Relaxed structures from a DFT study of interstitial Co at the 90° Shockley partial in Ge (Fd-3m)

They can include metastable forms and reference structures, such as a clean host or a free molecule. Learned potentials proposed many of the starting structures, and made any amorphous part.

The defect in the dipole's cell (CoGe576, net moment 1 μB), relaxed in r2SCAN:
577
Lattice="19.6782 -19.7375 0.0104 21.9969 19.7375 -0.0297 0 0 16.0607" pbc="T T T"
Ge 20.511 -16.855 0.016
Ge 22.79 -16.015 0.014
Ge 15.739 -13.572 0.015
Ge 22.698 -13.557 0.01
Ge 18.056 -12.739 0.013
Ge 24.977 -12.689 0.006
Ge 11.002 -10.299 0.018
Ge 18.023 -10.272 0.009
Ge 24.951 -10.246 0.003
Ge 20.345 -9.45 0.007
Ge 20.377 -6.988 0.008
Ge 27.275 -6.984 -0.007
Ge 15.732 -6.163 0.002
Ge 22.702 -6.162 0.003
Ge 29.583 -6.179 0.015
Ge 8.613 -6.144 0.01
Ge 36.361 -3.832 0.021
Ge 8.531 -3.667 -0.002
Ge 15.835 -3.692 0.003
Ge 22.808 -3.701 0.004
Ge 29.625 -3.729 0.019
Ge 3.835 -2.876 0.02
Ge 18.208 -2.881 0.002
Ge 25.14 -2.873 -0.005
Ge 18.521 -0.428 0.01
Ge 1.139 0.416 0.032
Ge 20.855 0.415 -0.01
Ge 28.127 2.82 -0.01
Ge 35.537 2.783 -0.003
Ge 7.673 2.919 -0.005
Ge 21.141 2.868 0.003
Ge 14.354 3.019 0.016
Ge 23.484 3.702 0.004
Ge 37.828 3.698 -0.016
Ge 16.656 3.764 0.003
Ge 30.615 6.12 0.032
Ge 16.718 6.2 0.006
Ge 23.601 6.163 0.001
Ge 32.981 6.931 -0.004
Ge 19.024 7.002 -0.001
Ge 25.941 6.978 0.005
Ge 19.049 9.449 0.001
Ge 25.978 9.447 -0.001
Ge 12.158 9.459 -0.015
Ge 14.459 10.253 0.022
Ge 21.352 10.276 -0.006
Ge 28.31 10.266 0.012
Ge 21.322 12.731 -0.008
Ge 28.289 12.743 -0.004
Ge 16.734 13.476 -0.008
Ge 23.624 13.564 -0.011
Ge 23.53 16.024 -0.013
Ge 18.922 16.824 -0.019
Ge 31.932 -2.939 0.139
Ge 3.503 -0.412 0.082
Ge 7.953 0.45 0.071
Ge 30.49 3.635 0.107
Ge 14.435 12.685 0.057
Ge 13.925 0.641 0.275
Ge 32.503 -0.577 0.606
Ge 11.605 0.649 1.305
Ge 34.787 -0.625 1.694
Ge 11.041 3.002 1.84
Ge 12.199 -6.085 1.943
Ge 12.236 -3.579 1.875
Ge 24.335 0.407 1.943
Ge 8.716 7.072 1.936
Ge 17.047 -16.854 2.019
Ge 19.342 -16.017 2.023
Ge 19.237 -13.559 2.018
Ge 26.126 -13.523 1.998
Ge 14.5 -12.802 2.016
Ge 21.539 -12.731 2.015
Ge 14.5 -10.304 2.01
Ge 21.504 -10.273 2.011
Ge 28.378 -10.244 1.981
Ge 16.84 -9.468 2.019
Ge 30.691 -9.489 2
Ge 9.835 -9.438 2.029
Ge 23.808 -9.437 2.012
Ge 30.684 -7.07 2.006
Ge 16.876 -6.987 2.022
Ge 23.837 -6.985 2.01
Ge 9.845 -6.928 2.013
Ge 19.222 -6.172 2.017
Ge 26.147 -6.165 2.002
Ge 5.038 -3.686 2.035
Ge 19.329 -3.705 2.021
Ge 26.242 -3.712 2.004
Ge 35.217 -3.011 2.008
Ge 21.678 -2.877 2.01
Ge 28.555 -2.907 2.038
Ge 7.36 -2.826 2.044
Ge 14.68 -2.818 1.988
Ge 21.965 -0.422 1.993
Ge 28.812 -0.446 1.961
Ge 17.491 0.421 2.039
Ge 39.389 0.422 1.992
Ge 4.268 2.888 2.014
Ge 17.712 2.879 2.016
Ge 24.623 2.862 2.01
Ge 34.152 3.507 1.981
Ge 20.033 3.702 2.013
Ge 27.001 3.654 2.018
Ge 6.511 3.772 1.98
Ge 13.269 3.898 1.997
Ge 34.156 6.036 1.988
Ge 27.113 6.135 2.005
Ge 20.141 6.159 2.008
Ge 13.296 6.303 2.01
Ge 15.606 7.033 2.014
Ge 22.46 6.992 2.008
Ge 29.497 9.442 2.024
Ge 15.611 9.46 2.026
Ge 22.499 9.453 2.006
Ge 17.907 10.268 2.011
Ge 24.819 10.281 2.005
Ge 17.876 12.708 2.015
Ge 24.797 12.748 2.001
Ge 20.159 13.549 2.001
Ge 27.117 13.583 2.004
Ge 20.064 15.999 1.994
Ge 22.34 16.847 1.993
Ge 22.034 19.31 2.005
Ge 32.968 -6.266 2.094
Ge 32.95 -3.839 2.147
Ge 15.178 -0.387 2.085
Ge 4.676 0.437 2.088
Ge 31.679 2.765 2.11
Ge 29.471 6.945 2.056
Ge 7.09 -0.354 2.196
Ge 31.114 0.349 2.389
Ge 11.743 -0.358 3.608
Ge 35.766 0.35 3.807
Ge 11.134 -2.766 3.91
Ge 38.181 -0.439 3.929
Ge 27.668 0.383 3.941
Ge 9.888 3.858 3.861
Ge 9.873 6.281 3.92
Ge 20.516 -16.849 4.031
Ge 22.794 -16.008 4.031
Ge 15.725 -13.588 4.019
Ge 22.693 -13.557 4.023
Ge 18.046 -12.753 4.022
Ge 24.979 -12.725 4.016
Ge 11.006 -10.311 4.028
Ge 18.022 -10.286 4.021
Ge 24.941 -10.281 4.015
Ge 20.344 -9.461 4.019
Ge 27.233 -9.461 3.997
Ge 13.334 -9.434 4.009
Ge 20.379 -6.999 4.019
Ge 27.237 -7.034 4.009
Ge 13.352 -6.928 3.986
Ge 29.547 -6.301 4.011
Ge 22.699 -6.166 4.016
Ge 8.685 -6.057 4.033
Ge 15.715 -6.134 4.027
Ge 29.575 -3.895 4.024
Ge 36.337 -3.769 4.038
Ge 15.79 -3.652 4.035
Ge 22.805 -3.709 4.013
Ge 8.674 -3.535 4.024
Ge 3.805 -2.884 4.031
Ge 18.185 -2.866 4.03
Ge 25.128 -2.883 4.007
Ge 3.485 -0.42 4.038
Ge 25.353 -0.426 3.986
Ge 1.16 0.427 4.013
Ge 20.871 0.413 4.036
Ge 28.15 2.816 4.042
Ge 35.477 2.819 3.973
Ge 14.289 2.907 3.981
Ge 21.149 2.868 4.021
Ge 7.624 3.019 4.013
Ge 16.599 3.71 4.018
Ge 23.492 3.699 4.016
Ge 37.802 3.68 3.985
Ge 16.694 6.163 4.02
Ge 23.613 6.166 4.011
Ge 32.996 6.914 4.01
Ge 19.005 6.977 4.014
Ge 25.957 6.985 4.009
Ge 12.159 7.076 4.014
Ge 19.038 9.427 4.013
Ge 12.152 9.495 4.02
Ge 25.998 9.464 4.008
Ge 14.464 10.252 4.037
Ge 21.339 10.267 4.012
Ge 28.335 10.305 4.021
Ge 21.31 12.724 4.009
Ge 28.338 12.799 4.009
Ge 16.72 13.525 4.02
Ge 23.611 13.554 4.005
Ge 23.51 16.011 3.999
Ge 18.906 16.847 3.994
Ge 18.499 -0.413 4.088
Ge 14.036 0.444 4.064
Ge 30.638 6.08 4.083
Ge 14.447 12.675 4.068
Ge 31.804 -2.996 4.178
Ge 30.597 3.574 4.156
Ge 8.055 0.631 4.298
Ge 31.243 -0.643 4.706
Ge 10.364 0.642 5.341
Ge 28.925 -0.638 5.752
Ge 34.902 -0.447 5.94
Ge 39.352 0.408 5.937
Ge 10.921 2.985 5.87
Ge 17.013 -16.867 6.029
Ge 19.318 -16.03 6.035
Ge 19.223 -13.569 6.034
Ge 26.125 -13.507 6.038
Ge 14.551 -12.747 6.028
Ge 21.528 -12.743 6.032
Ge 14.527 -10.268 6.014
Ge 21.493 -10.285 6.03
Ge 28.386 -10.255 6
Ge 9.839 -9.452 6.039
Ge 16.86 -9.45 6.026
Ge 23.797 -9.456 6.022
Ge 30.685 -9.457 6.036
Ge 16.893 -6.981 6.023
Ge 23.819 -7.008 6.025
Ge 30.681 -7.036 6.044
Ge 9.846 -6.943 6.035
Ge 19.235 -6.169 6.025
Ge 26.125 -6.201 6.017
Ge 12.194 -6.095 6.01
Ge 26.187 -3.764 6.02
Ge 5.02 -3.705 6.027
Ge 19.345 -3.707 6.024
Ge 12.223 -3.591 5.985
Ge 28.49 -3.017 6.006
Ge 21.693 -2.876 6.023
Ge 35.174 -2.918 6.023
Ge 7.323 -2.821 6.019
Ge 21.987 -0.423 6.036
Ge 24.321 0.421 6.017
Ge 4.276 2.902 6.026
Ge 17.694 2.871 6.029
Ge 24.626 2.875 6.026
Ge 13.23 3.745 5.998
Ge 20.022 3.693 6.022
Ge 26.999 3.687 6.028
Ge 34.312 3.657 6.032
Ge 6.524 3.796 6.042
Ge 34.228 6.134 6.016
Ge 13.264 6.191 6.006
Ge 20.138 6.153 6.02
Ge 27.105 6.157 6.024
Ge 15.57 6.992 6.027
Ge 22.46 6.983 6.017
Ge 8.733 7.05 5.955
Ge 15.591 9.432 6.041
Ge 22.497 9.444 6.016
Ge 29.496 9.452 6.031
Ge 17.895 10.244 6.016
Ge 24.817 10.269 6.015
Ge 17.872 12.687 6.01
Ge 24.792 12.735 6.009
Ge 20.151 13.554 6.011
Ge 27.108 13.569 6.012
Ge 20.063 16.013 6.005
Ge 22.344 16.853 6.006
Ge 22.043 19.319 5.979
Ge 32.98 -6.261 6.085
Ge 32.956 -3.839 6.138
Ge 14.635 -2.818 6.068
Ge 6.812 -0.383 6.128
Ge 4.512 0.436 6.066
Ge 17.319 0.426 6.097
Ge 31.984 2.801 6.145
Ge 29.462 6.963 6.057
Ge 14.893 -0.349 6.204
Ge 32.62 0.388 6.426
Ge 10.233 -0.389 7.619
Ge 10.855 -2.803 7.916
Ge 27.951 0.346 7.857
Ge 36.045 0.379 7.922
Ge 9.89 3.844 7.911
Ge 20.511 -16.854 8.04
Ge 22.791 -16.016 8.041
Ge 15.734 -13.569 8.043
Ge 22.697 -13.558 8.038
Ge 18.053 -12.739 8.044
Ge 24.976 -12.69 8.036
Ge 18.022 -10.272 8.04
Ge 24.949 -10.248 8.033
Ge 13.345 -9.459 8.025
Ge 20.345 -9.45 8.038
Ge 27.25 -9.429 8.008
Ge 13.379 -6.97 8.002
Ge 20.377 -6.988 8.039
Ge 27.271 -6.99 8.025
Ge 15.734 -6.163 8.033
Ge 22.702 -6.162 8.034
Ge 29.578 -6.188 8.047
Ge 8.614 -6.144 8.039
Ge 36.332 -3.803 7.999
Ge 8.533 -3.668 8.027
Ge 15.836 -3.692 8.033
Ge 22.809 -3.701 8.036
Ge 3.834 -2.873 8.049
Ge 18.209 -2.881 8.033
Ge 25.142 -2.875 8.027
Ge 18.523 -0.429 8.041
Ge 25.524 -0.431 7.962
Ge 38.349 -0.438 7.982
Ge 20.858 0.414 8.022
Ge 28.201 2.815 7.993
Ge 35.52 2.814 8.05
Ge 7.674 2.92 8.025
Ge 21.14 2.867 8.03
Ge 14.352 3.019 8.047
Ge 23.482 3.701 8.027
Ge 37.824 3.701 8.027
Ge 16.653 3.764 8.034
Ge 30.646 6.088 8.048
Ge 16.716 6.201 8.034
Ge 23.602 6.162 8.028
Ge 9.865 6.266 7.965
Ge 33 6.921 8.028
Ge 12.163 7.04 8.008
Ge 19.022 7.001 8.026
Ge 25.942 6.978 8.029
Ge 19.048 9.447 8.025
Ge 25.979 9.447 8.026
Ge 12.158 9.462 8.016
Ge 21.35 10.279 8.021
Ge 28.311 10.268 8.036
Ge 21.32 12.735 8.015
Ge 28.29 12.745 8.023
Ge 16.724 13.501 8.008
Ge 23.622 13.565 8.017
Ge 23.53 16.025 8.013
Ge 18.902 16.832 8.011
Ge 11.009 -10.306 8.051
Ge 29.613 -3.743 8.056
Ge 3.505 -0.41 8.108
Ge 1.142 0.418 8.053
Ge 7.956 0.452 8.101
Ge 30.618 3.584 8.081
Ge 14.458 10.256 8.051
Ge 14.435 12.689 8.083
Ge 31.923 -2.982 8.182
Ge 13.924 0.641 8.306
Ge 32.479 -0.639 8.705
Ge 11.605 0.649 9.335
Ge 34.79 -0.645 9.742
Ge 12.236 -3.579 9.905
Ge 11.04 3.001 9.871
Ge 17.057 -16.855 10.046
Ge 19.239 -13.559 10.047
Ge 26.125 -13.524 10.029
Ge 21.54 -12.73 10.044
Ge 14.502 -10.303 10.042
Ge 21.505 -10.273 10.042
Ge 28.377 -10.244 10.013
Ge 30.689 -9.49 10.032
Ge 23.808 -9.436 10.043
Ge 30.683 -7.071 10.04
Ge 23.838 -6.985 10.042
Ge 9.845 -6.927 10.042
Ge 19.222 -6.171 10.048
Ge 26.148 -6.164 10.034
Ge 12.2 -6.085 9.973
Ge 26.243 -3.711 10.038
Ge 35.224 -3.031 10.022
Ge 21.68 -2.876 10.041
Ge 14.68 -2.818 10.018
Ge 21.971 -0.421 10.024
Ge 28.814 -0.444 9.998
Ge 24.345 0.406 9.973
Ge 39.394 0.421 10
Ge 4.267 2.888 10.043
Ge 17.712 2.88 10.045
Ge 24.634 2.861 10.019
Ge 20.033 3.703 10.04
Ge 27.017 3.652 10.008
Ge 6.511 3.771 10.01
Ge 13.268 3.898 10.028
Ge 34.162 6.03 10.035
Ge 27.115 6.133 10.024
Ge 20.141 6.159 10.035
Ge 13.296 6.303 10.04
Ge 15.606 7.033 10.043
Ge 22.46 6.993 10.034
Ge 8.716 7.071 9.967
Ge 29.5 9.439 10.039
Ge 22.498 9.454 10.032
Ge 17.907 10.266 10.032
Ge 24.819 10.281 10.031
Ge 17.877 12.706 10.021
Ge 24.797 12.748 10.028
Ge 20.16 13.547 10.025
Ge 27.117 13.583 10.031
Ge 20.066 15.996 10.011
Ge 22.341 16.846 10.017
Ge 22.037 19.31 10.023
Ge 19.35 -16.016 10.051
Ge 14.503 -12.801 10.051
Ge 16.841 -9.467 10.051
Ge 9.836 -9.437 10.054
Ge 16.877 -6.986 10.053
Ge 32.971 -6.281 10.129
Ge 5.037 -3.686 10.062
Ge 19.33 -3.704 10.052
Ge 28.556 -2.905 10.074
Ge 7.36 -2.826 10.072
Ge 15.178 -0.387 10.115
Ge 4.677 0.437 10.116
Ge 17.491 0.422 10.069
Ge 34.173 3.498 10.075
Ge 29.474 6.941 10.057
Ge 15.61 9.46 10.052
Ge 32.959 -3.859 10.191
Ge 7.09 -0.354 10.225
Ge 31.694 2.761 10.165
Ge 31.108 0.353 10.455
Ge 11.742 -0.358 11.638
Ge 35.842 0.317 11.82
Ge 11.133 -2.766 11.94
Ge 9.886 3.856 11.892
Ge 15.737 -13.588 12.046
Ge 24.981 -12.722 12.047
Ge 24.944 -10.277 12.045
Ge 27.237 -9.455 12.028
Ge 13.332 -9.434 12.039
Ge 20.38 -6.997 12.05
Ge 27.245 -7.025 12.04
Ge 13.352 -6.928 12.017
Ge 29.554 -6.283 12.044
Ge 22.7 -6.164 12.048
Ge 36.372 -3.812 12.026
Ge 22.806 -3.707 12.044
Ge 25.128 -2.88 12.04
Ge 38.231 -0.459 11.956
Ge 25.362 -0.425 12.021
Ge 1.161 0.425 12.036
Ge 27.68 0.38 11.983
Ge 35.533 2.768 12.039
Ge 14.29 2.907 12.012
Ge 21.155 2.869 12.044
Ge 7.621 3.018 12.044
Ge 16.601 3.71 12.048
Ge 23.5 3.699 12.033
Ge 37.829 3.682 12.02
Ge 16.695 6.163 12.049
Ge 23.613 6.166 12.036
Ge 9.871 6.279 11.951
Ge 32.981 6.922 12.034
Ge 19.006 6.978 12.042
Ge 25.957 6.983 12.031
Ge 12.159 7.073 12.044
Ge 19.038 9.429 12.039
Ge 25.998 9.463 12.034
Ge 21.341 10.264 12.04
Ge 28.335 10.301 12.042
Ge 21.312 12.72 12.034
Ge 28.337 12.796 12.034
Ge 16.733 13.489 12.04
Ge 23.612 13.552 12.034
Ge 23.51 16.009 12.026
Ge 18.931 16.83 12.025
Ge 20.519 -16.85 12.06
Ge 22.796 -16.007 12.061
Ge 22.694 -13.556 12.053
Ge 18.055 -12.751 12.054
Ge 11.001 -10.304 12.058
Ge 18.025 -10.284 12.052
Ge 20.346 -9.459 12.05
Ge 8.683 -6.056 12.061
Ge 15.714 -6.134 12.058
Ge 29.592 -3.872 12.061
Ge 15.79 -3.651 12.065
Ge 8.673 -3.534 12.053
Ge 3.806 -2.886 12.06
Ge 18.185 -2.866 12.06
Ge 3.485 -0.422 12.064
Ge 18.5 -0.412 12.117
Ge 14.035 0.444 12.094
Ge 20.872 0.414 12.065
Ge 28.105 2.823 12.053
Ge 30.506 3.618 12.142
Ge 30.612 6.108 12.099
Ge 12.152 9.491 12.05
Ge 14.466 10.241 12.069
Ge 14.451 12.662 12.1
Ge 31.824 -2.961 12.208
Ge 8.053 0.629 12.33
Ge 31.328 -0.588 12.78
Ge 10.361 0.641 13.372
Ge 28.971 -0.607 13.798
Ge 35.02 -0.694 13.937
Ge 10.92 2.983 13.9
Ge 14.522 -10.272 14.044
Ge 28.383 -10.258 14.03
Ge 26.131 -6.191 14.047
Ge 12.193 -6.093 14.04
Ge 12.223 -3.59 14.015
Ge 28.501 -2.987 14.038
Ge 7.321 -2.823 14.05
Ge 24.318 0.423 14.046
Ge 39.375 0.407 13.966
Co 34.915 1.571 14.015
Ge 13.23 3.743 14.028
Ge 13.265 6.189 14.036
Ge 34.227 6.16 14.042
Ge 8.731 7.048 13.986
Ge 22.462 6.982 14.046
Ge 22.498 9.443 14.046
Ge 17.898 10.238 14.049
Ge 24.819 10.266 14.044
Ge 17.879 12.679 14.044
Ge 24.791 12.733 14.039
Ge 20.16 13.541 14.043
Ge 27.108 13.564 14.041
Ge 20.076 15.995 14.038
Ge 22.35 16.85 14.037
Ge 22.057 19.318 14.009
Ge 17.026 -16.871 14.06
Ge 19.327 -16.031 14.068
Ge 19.228 -13.57 14.065
Ge 26.123 -13.509 14.069
Ge 14.565 -12.754 14.057
Ge 21.532 -12.741 14.063
Ge 21.496 -10.283 14.061
Ge 16.858 -9.453 14.056
Ge 23.8 -9.452 14.052
Ge 30.682 -9.464 14.066
Ge 9.833 -9.444 14.068
Ge 16.891 -6.982 14.053
Ge 23.824 -7.003 14.055
Ge 30.675 -7.045 14.074
Ge 9.844 -6.939 14.065
Ge 32.975 -6.285 14.116
Ge 19.233 -6.169 14.055
Ge 26.198 -3.752 14.05
Ge 5.019 -3.709 14.057
Ge 19.343 -3.708 14.054
Ge 35.204 -3.113 14.056
Ge 21.691 -2.875 14.053
Ge 14.634 -2.817 14.098
Ge 21.985 -0.423 14.065
Ge 4.506 0.433 14.097
Ge 17.32 0.427 14.126
Ge 4.272 2.9 14.058
Ge 17.699 2.872 14.059
Ge 24.614 2.877 14.054
Ge 20.029 3.695 14.05
Ge 26.977 3.693 14.056
Ge 34.047 3.701 14.088
Ge 6.521 3.794 14.073
Ge 20.139 6.156 14.05
Ge 27.094 6.161 14.054
Ge 15.572 6.988 14.058
Ge 29.445 6.976 14.085
Ge 15.594 9.428 14.074
Ge 29.489 9.461 14.061
Ge 32.926 -3.866 14.169
Ge 6.808 -0.384 14.159
Ge 14.894 -0.348 14.234
Ge 31.731 2.896 14.191
Ge 32.726 0.598 14.428
Ge 10.231 -0.39 15.65
Ge 10.854 -2.803 15.946
Ge 27.938 0.35 15.891
Ge 9.889 3.843 15.942
Ge 27.252 -9.425 16.038
Ge 13.377 -6.97 16.031
Ge 25.516 -0.429 15.993
Ge 38.394 -0.448 16.014
Ge 36.106 0.363 15.96
Ge 9.864 6.265 15.995
Ge 12.163 7.038 16.038
Ge 13.341 -9.46 16.055
